First-principles data

We ran r2SCAN on C on O's site next to Sn on Hf's site in monoclinic HfO2 (space group P21/c) (on the O site with 3 Hf neighbours at a mean 2.08 Å, net spin 1 μB at charge +1 and 2 μB at charge 0) (remark: one charge is never the lowest (negative U); the spin is unsure; this method missed its lab check) and found that its trap level Et − Ev (+/0) is 2.20 eV and its trap depth Ec − Et (+/0) is 2.38 eV.